When the Rh(C₂H₄)F₅* fragmentation step giving RhF₅* + C₂H₄* on an Rh(111) slab is calculated with harmonic transition-state theory on optB88-vdW//rev-vdW-DF2 (remark: the same calculation in rev-vdW-DF2 missed its lab check on barriers), the log10 of the forward rate constant in s⁻¹ (200 °C) is 0.1, the log10 of the forward rate constant in s⁻¹ (300 °C) is 2.6, the log10 of the forward rate constant in s⁻¹ (400 °C) is 4.4 and the log10 of the backward rate constant in s⁻¹ (300 °C, per site at unit coverages) is -1.2.